With r2SCAN+rVV10, we obtain for a single Ti atom adsorbed at the B step edge (triangular microfacet) of Cu(111) a nearest-neighbour distance to Cu at the foot of the step of 2.53 Å, a QTAIM charge at the foot of the step of 1.10 e and an absolute Hirshfeld spin moment at the foot of the step of 1.65 μB.